First-principles data

formula & symmetry & case & theory & result & experiment \\
\hline
rhombohedral Cd₂MnSnO₆ (cadmium manganese tin oxide) & R3, No. 146 & - & DFT-r2SCAN & volume 12.1 Å³/atom & - \\
rhombohedral Bi₂MgSe₄ (bismuth magnesium selenide) & R3̄m, No. 166 & - & DFT-HSE06 & calculated least direct gap 1.20 eV & - \\
chalcopyrite ZnSnAs₂ & I4̄2d, No. 122 & - & r2SCAN+rVV10 & density 5.55 g/cm³; energy above competing phases -98 meV/atom; cohesive energy 3.07 eV/atom & density = 5.53 g/cm³ (chalcopyrite, pycnometric) \\
triclinic AgZn₃InS₅ (silver zinc indium sulfide) & P1, No. 1 & - & Boltzmann equation in r2SCAN & share of the lattice thermal conductivity that is tunnelling between modes at 300 K by the Boltzmann equation in r2SCAN 4.00 %; ratio of the best direction's lattice thermal conductivity to the worst's at 300 K by the Boltzmann equation in r2SCAN 1.19; lattice thermal conductivity in its worst direction at 300 K by the Boltzmann equation in r2SCAN 3.62 W/(m K); mean width of the phonons, as a share of their frequency, at 300 K by the Boltzmann equation in r2SCAN 1.80 %; mean lattice thermal conductivity at 300 K by the Boltzmann equation in r2SCAN 3.89 W/(m K) & - \\
orthorhombic Ba-Bi compound Ba₂Bi₃ & Immm, No. 71 & (112) slab & r2SCAN+rVV10 & work function 3.18 eV & - \\
CaSc2Te4 & C2/m & temperature: 300 & Boltzmann equation in PET-MAD, on a structure that the potential relaxed and DFT didn't & mean lattice thermal conductivity at 300 K by the Boltzmann equation in a learned potential 2.99 W/(m K); lattice thermal conductivity in its best direction at 300 K by the Boltzmann equation in a learned potential 4.21 W/(m K); lattice thermal conductivity in its worst direction at 300 K by the Boltzmann equation in a learned potential 1.74 W/(m K); ratio of the best direction's lattice thermal conductivity to the worst's at 300 K by the Boltzmann equation in a learned potential 2.42; mean lattice thermal conductivity with one isotope of each element at 300 K by the Boltzmann equation in a learned potential 3.03 W/(m K); mean width of the phonons, as a share of their frequency, at 300 K by the Boltzmann equation in a learned potential 1.95 % & - \\
rhombohedral ScZrN₂ (scandium zirconium nitride) & R3̄m, No. 166 & spin-orbit: if heavy & r2SCAN with the coupling to phonons & Sommerfeld coefficient γ in r2SCAN, with any correction for spin-orbit coupling 3.53 mJ/(mol K²) & - \\
monoclinic LiV(HPO₄)(PO₄) & Pc, No. 7 & - & r2SCAN+U & energy of formation -2.35 eV/atom & - \\
tetragonal Ti-Bi compound Ti₂Bi & I4/mmm, No. 139 & NM calculation & DFT-r2SCAN & energy of formation -0.20 eV/atom & - \\
tetragonal Ag₂MgGeSe₄ & I4̄, No. 82 & - & strained cells' stresses (r2SCAN) & longitudinal modulus, as AMSET was given it 71 GPa & - \\
tetragonal Ta₂NbB₂ (tantalum niobium boride) & P4/mbm, No. 127 & (210) slab & DFT-r2SCAN & work function 4.41 eV & - \\
orthorhombic CaTiO₃ & - & temperature: 300 & Boltzmann equation in the hybrid HSE06 & mean lattice thermal conductivity at 300 K by the Boltzmann equation in HSE06 3.01 W/(m K); lattice thermal conductivity in its worst direction at 300 K by the Boltzmann equation in HSE06 2.89 W/(m K); ratio of the best direction's lattice thermal conductivity to the worst's at 300 K by the Boltzmann equation in HSE06 1.11; mean width of the phonons, as a share of their frequency, at 300 K by the Boltzmann equation in HSE06 7.43 %; share of the lattice thermal conductivity that is tunnelling between modes at 300 K by the Boltzmann equation in HSE06 46.51 % & thermal conductivity = 0.0473 W/(cm K) (317.8 K) \\
cubic Ti₂Ir₆B (titanium iridium boride) & Fm3̄m, No. 225 & - & DFT-r2SCAN & density 17.00 g/cm³; energy above competing phases 5 meV/atom; cohesive energy 7.21 eV/atom; states at Fermi level 0.33 per eV per atom & - \\
monoclinic CdSiAsP & Cc, No. 9 & carriers: holes & HSE06 with spin-orbit coupling where it matters, at 300 K & density-of-states mass of the holes in HSE06 0.36 mₑ & - \\
monoclinic Cu₂CoSiO₅ & C2/c, No. 15 & - & r2SCAN+U & density 5.07 g/cm³; energy above competing phases 207 meV/atom & - \\
trigonal GeAs₄Se₄ & P3̄m1, No. 164 & - & r2SCAN+D4 & density 5.56 g/cm³; energy above competing phases 78 meV/atom; states at Fermi level 0.01 per eV per atom & - \\